Randomly placed Lu atoms on Si sites in LuSi (Cmcm) (6.2 per 100 lattice sites, or 12% of the Si sites) was studied in GGA-PBEsol (remark: many defects may have changed form on relaxing; a cell changed shape, which a film might not allow), where its smallest nearest-neighbour separation between silicon atoms equals 2.39 Å, its smallest separation between any silicon atom and its nearest lutetium neighbour equals 2.64 Å and its smallest nearest-neighbour separation between lutetium atoms equals 2.82 Å.